DFT results

At the DFT (PBEsol) level, AgBaO₂ (space group P4/mmm, #123) shows a DOS within ~0.4 eV of E_F of 0.226 states/eV per atom.

At the r2SCAN meta-GGA level, Zn substituting for Ga in Pt4GaSn (space group P4/mmm) (1 in 4) shows a cell parameter a of 3.968 Å, a unit cell dimension c of 6.827 Å, an average bond length at the dopant site (8 nearest neighbors) of 2.547 Å and a per-atom volume change ΔV/V_0 of -0.249 %.

At the HSE06 hybrid DFT level, Al₈Cu₂Ni₂W₃Ru (space group Fmmm, #69) (remark: doubtful: it includes the strain energy of another functional's geometry) shows a formation energy referenced to the Pmmm phases of Ru₂NiCuAl₄ and W₂NiCuAl₄ of 57.98 meV per atom.

According to r2SCAN meta-GGA, calcium on the barium site (next to 6 Au and 12 Pt) in Au₅Pt₅Ba₂ (space group Pmmm, #47) (1 in 4) has a cell parameter a of 4.502 Å, a length of lattice vector b of 5.561 Å, a unit cell dimension c of 9.730 Å, an average bond length at the dopant site (18 nearest neighbors) of 3.411 Å and a per-atom volume change ΔV/V_0 of -1.512 %.

According to r2SCAN meta-GGA, Ga₃FeNb₂ (101̄0) (space group P6₃/mmc, #194) (13.1 Å film) (remark: doubtful) has an electron work function of 4.16 eV.

According to DFT (PBEsol), Ca3PBr3 (space group Pm-3m) has a direction-averaged optical dielectric constant of 5.224, a direction-averaged n(0) of 2.285 and a linear birefringence (e-ray index minus o-ray index) of 0.000.

At the SOGGA level, Li₃PTe₂Se₂ (space group Pc, #7) shows a m_e* of 0.58 m_0.

At the HSE06 hybrid DFT level, Zr substituting for Ti in Ti2Te (space group I4/mmm) (1 in 18) shows a substitution energy E_sub of 0.10 eV.

According to HISS, a nanosheet of USbAsO₆ (space group Cm, #8) (1 layer) (remark: doubtful) has a conduction band minimum below the vacuum level of 2.76 eV.

According to HSEsol, the (001) surface of Zr2Ti2C3 (space group C2/m) (5.3 Å film) has a DOS within ~0.2 eV of E_F of 0.473 states/eV per atom.

At the r2SCAN meta-GGA level, CuIrMg₃ (010) (space group Cmcm, #63) (16.4 Å film) shows a mean nearest-neighbour (NN) spacing of 2.641 Å, a vertical distance between the film's topmost and bottommost nuclei of 14.11 Å and a minimum interatomic distance of 2.615 Å.

At the HSE06 hybrid DFT level, a neutral iridium antisite on the rhodium site in RhIr₃La₂Si₄ (space group P4̄m2, #115) (40-atom cell) shows a DOS within ~0.4 eV of E_F of 0.272 states/eV per atom.

At the HSE06+D3(BJ) level, a nanosheet of SbTeCl (space group P3m1, #156) (1 layer) (remark: doubtful) shows a conduction band minimum below the vacuum level of 5.02 eV.

According to SevenNet-0 (machine-learned potential), nickel on the iron site (next to 2 Al and 12 Fe) in AlFe₃ (space group P4/mmm, #123) (1 in 24) (remark: doubtful: it relaxed to a cell whose proportions differ from the given one's by over 8%) has a substitution energy E_sub of -0.21 eV.

At the HSE12s level, Sc5AsSe5 (space group C2/m) shows a calculated bandgap energy of 0.00 eV.

According to r2SCAN meta-GGA, Ga₈AgMg₂ (space group Cmmm, #65) has a DOS within ~0.4 eV of E_F of 0.330 states/eV per atom.